Simulation summary

[LDA] TiW3N4 in P-6m2: energy of formation = -1.00 eV per atom
[HSE06] SrCa4CdSe6 in C2/m: energy of formation = -1.93 eV per atom
[PBEsol] CaYSi2 in Amm2: energy of formation = -0.72 eV per atom
[PET-OMAD-S (machine-learned potential)] C2Si3 in Cm: energy of formation = 0.44 eV per atom
[rVV10] Cu3Nb2O8 in P-1 (remark: not the ground state; doubtful: it includes the strain energy of another functional's geometry): energy of formation = -1.73 eV per atom
[PBEsol] α-PbO2-type GeO2 in Pbcn: energy of formation = -1.71 eV per atom [lab value: GeO2 (phase not stated): formation enthalpy = -536.8 kJ/mol (298 K)]
[PBEsol] ZrSeH2 in R3m: energy of formation = -0.90 eV per atom
[MACE-MPA-0 (machine-learned potential)] TiZrTa2Si2 in I4mm: energy of formation = -0.61 eV per atom
[PBEsol] LaHgBiO in P4/nmm: energy of formation = -1.58 eV per atom
[LDA] YTlGeBr6 in P312: energy of formation = -1.53 eV per atom
[vdW-DF] Hf2SnS4Se2 in P-3m1: energy of formation = -1.36 eV per atom
[PBEsol] Cd4S2SeTe in Amm2: energy of formation = -0.53 eV per atom